Relaxed structures from a DFT study of the gas-phase addition MoO2Cl2 + HCOOH → MoO(HCOO)(OH)Cl2

They can include metastable forms and fragments. Learned potentials proposed many of the starting structures.

A free molecule (1 C, 2 Cl, 2 H, 1 Mo and 4 O atoms, singlet), relaxed in ωB97X-D3(BJ):
10
pbc="F F F"
Mo -0.747 -0.485 -0.251
Cl -0.174 -1.621 1.663
Cl -0.609 0.965 -2.03
O -1.991 0.538 0.612
H -1.7 1.313 1.119
O -1.575 -1.683 -0.993
O 0.99 1.034 0.607
C 1.738 0.274 -0.013
H 2.834 0.398 -0.054
O 1.235 -0.734 -0.659

The reactants' complex (1 C, 2 Cl, 2 H, 1 Mo and 4 O atoms, singlet), relaxed in ωB97X-D3(BJ):
10
pbc="F F F"
Mo 0.683 0.53 -1.293
Cl 0.154 2.615 -0.597
Cl -0.728 -0.797 -2.459
O 1.775 0.895 -2.478
O 1.59 -0.322 -0.165
O -1.131 0.113 0.334
C -1.086 -0.481 1.397
H -1.977 -0.597 2.038
O -0.021 -1.046 1.919
H 0.74 -0.909 1.303
